Calculated properties

compound; theory; result
Ir(111) with adsorbed BH₂Cl; rev-vdW-DF2; "zero-point energy change on adsorption -0.01 eV; net Bader charge on the adsorbate -0.02 e; work function change on adsorption (one adsorbate per 1.03 nm²) -0.19 eV; highest harmonic wavenumber of the adsorbate 2498 cm-1"
Ru(101̄5) with adsorbed H₂O; rev-vdW-DF2; "zero-point energy change on adsorption 0.07 eV; net Bader charge on the adsorbate 0.02 e; work function change on adsorption (one adsorbate per 1.35 nm²) -0.11 eV; highest harmonic wavenumber of the adsorbate 3504 cm-1"
SiI₃OH adsorbed on Si-terminated t-MoSi₂(112); rev-vdW-DF2; "zero-point energy change on adsorption 0.01 eV; net Bader charge on the adsorbate 0.02 e; work function change on adsorption (one adsorbate per 1.24 nm²) -0.23 eV; highest harmonic wavenumber of the adsorbate 3280 cm-1"
CO2 adsorbed on Rh(111); rev-vdW-DF2; "zero-point energy change on adsorption 0.01 eV; net Bader charge on the adsorbate -0.04 e; work function change on adsorption (one adsorbate per 1.01 nm²) -0.09 eV; highest harmonic wavenumber of the adsorbate 2323 cm-1"
H₂O adsorbate on IrSi(011) with Si termination, indexed with axes b < a < c; rev-vdW-DF2; "zero-point energy change on adsorption 0.08 eV; net Bader charge on the adsorbate -0.04 e; work function change on adsorption (one adsorbate per 1.57 nm²) -0.37 eV; highest harmonic wavenumber of the adsorbate 3491 cm-1"
SiF2(CH3)2 adsorbed on W(110); rev-vdW-DF2; "zero-point energy change on adsorption 0 eV; net Bader charge on the adsorbate -0.08 e; work function change on adsorption (one adsorbate per 1.14 nm²) -0.46 eV; highest harmonic wavenumber of the adsorbate 3025 cm-1"
Mo(C6H6)2 adsorbed on Si-terminated Mo3Si(110); rev-vdW-DF2; "zero-point energy change on adsorption 0.03 eV; net Bader charge on the adsorbate 0.31 e; work function change on adsorption (one adsorbate per 2.03 nm²) -1.02 eV; highest harmonic wavenumber of the adsorbate 3096 cm-1"
Mo(111) with adsorbed MoF₃; rev-vdW-DF2; "zero-point energy change on adsorption 0.02 eV; net Bader charge on the adsorbate -1.28 e; work function change on adsorption (one adsorbate per 1.2 nm²) 0.68 eV; highest harmonic wavenumber of the adsorbate 463 cm-1"